Computed values

InGa5P6 in P31m | DFT-r2SCAN | enthalpy of formation -0.5 eV/atom
NaZnIrH<sub>6</sub> in F-43m | DFT-PBEsol | enthalpy of formation -0.2 eV/atom
Na<sub>2</sub>Hf<sub>2</sub>O<sub>5</sub> in C2/m | DFT-r2SCAN | enthalpy of formation -3.0 eV/atom
CsBiSeTe in R3m | PET-MAD-S 1.6 (machine-learned potential) | enthalpy of formation -0.8 eV/atom
InAl<sub>3</sub>GaPAs<sub>4</sub> in Cm | PET-OMAD-S (machine-learned potential) | enthalpy of formation -0.4 eV/atom
In<sub>4</sub>N<sub>2</sub>S<sub>2</sub>Se in C2/m | DFT-PBEsol | enthalpy of formation -0.2 eV/atom
MoAu<sub>4</sub> in R-3m | AM05 (remark: doubtful: it includes the strain energy of another functional's geometry) | enthalpy of formation 0.1 eV/atom
CoNi<sub>3</sub>Al<sub>2</sub> in P2/m | DFT-PBEsol | enthalpy of formation -0.4 eV/atom
Ta<sub>3</sub>Se<sub>2</sub> in I4/mmm | rVV10 | enthalpy of formation -0.4 eV/atom
Co<sub>4</sub>PtAl<sub>5</sub> in P4/mmm | MS2 (remark: doubtful: it includes the strain energy of another functional's geometry) | enthalpy of formation -0.7 eV/atom
InSBr in Pmn2<sub>1</sub> | rVV10 | enthalpy of formation -0.8 eV/atom
Ti<sub>3</sub>In in Pm-3n | DFT-HSE06 (remark: doubtful: it includes the strain energy of another functional's geometry) | enthalpy of formation -0.1 eV/atom
BaScAgTeSe2 in Cmc21, orthorhombic | DFT-r2SCAN | enthalpy of formation -1.6 eV/atom
LaCuGa2 in R-3m | DFT-r2SCAN | enthalpy of formation -0.6 eV/atom
LiIn3P2Se2 in P-4m2 | DFT-PBEsol | enthalpy of formation -0.5 eV/atom
In<sub>2</sub>Al<sub>2</sub>NAs<sub>3</sub> in Cm | DFT (LDA) | enthalpy of formation -0.3 eV/atom
Pb<sub>4</sub>Be<sub>2</sub>S<sub>3</sub>Se<sub>3</sub> in C2/m | DFT-PBEsol | enthalpy of formation -0.5 eV/atom
NbRuRhAl in I-4m2 | DFT-PBEsol | enthalpy of formation -0.6 eV/atom
Pb3CdTe4 in Pmmm | DFT-PBEsol | enthalpy of formation -0.3 eV/atom
TiIrAuCu in Pmmm | PET-OMAD-S (machine-learned potential) | enthalpy of formation -0.4 eV/atom
GaAl<sub>2</sub>Sb<sub>3</sub> in Imm2 | AM05 (remark: doubtful: it includes the strain energy of another functional's geometry) | enthalpy of formation -0.1 eV/atom
MgHfZrAg in P4mm | DFT-HSE06 (remark: doubtful: it includes the strain energy of another functional's geometry) | enthalpy of formation -0.1 eV/atom
SrCa<sub>3</sub>Rh<sub>6</sub>Mg<sub>2</sub> in R3m | rev-vdW-DF2 (remark: doubtful: it includes the strain energy of another functional's geometry) | enthalpy of formation -0.4 eV/atom
CdO2Sr in R-3m | DFT-PBEsol | enthalpy of formation -1.9 eV/atom
Ti<sub>2</sub>VAu in Ama2 | PET-OMAD-S (machine-learned potential) | enthalpy of formation -0.3 eV/atom
MoNb<sub>4</sub>N<sub>5</sub> in P-6m2 | WC | enthalpy of formation -1.4 eV/atom
TiNbSiC in P-6m2 | DFT-r2SCAN | enthalpy of formation -0.8 eV/atom
ScPd<sub>4</sub>AlGa<sub>2</sub> in P4/mmm | DFT (LDA) (remark: doubtful: it includes the strain energy of another functional's geometry) | enthalpy of formation -0.8 eV/atom
Y4AsSbBi2 in P2/m | r²SCAN+SOC (remark: doubtful: it includes the strain energy of another functional's geometry) | enthalpy of formation -1.4 eV/atom
La<sub>3</sub>ScO in Pm-3m | DFT (LDA) | enthalpy of formation -1.3 eV/atom
TiNbGeC in P-6m2 | MS2 | enthalpy of formation -0.7 eV/atom
AgLiZnTe<sub>2</sub> in P3m1 | optB86b-vdW | enthalpy of formation -0.4 eV/atom